First-principles data

r2SCAN+rVV10 run on Si40C44H60 model of a-SiC:H at 42 at% H, reaction Si-C + HBr → Si-Br + H-C of one molecule with one Si-C bond, d(Si–C) = 1.88 Å, site selected for a low-lying TS, Si attacked (3 C + 1 Si), C leaving (2 H + 2 Si, at 111°, 111° and 112° to the bond) (remark: not checked against measurements; the glass is a bond-switching model) finished: ΔE(free molecule + empty glass → pre-reaction complex) = -0.29 eV